DFT-PBEsol run on MgZn2SSe2 in I-4m2 finished: hole effective mass (harmonic mean over directions) = 0.349 m0, G_H = 23.07 GPa, Young's modulus (Voigt–Reuss–Hill average) = 61.58 GPa, elastic tensor component C11 = 103.1 GPa, elastic tensor component C12 = 30.05 GPa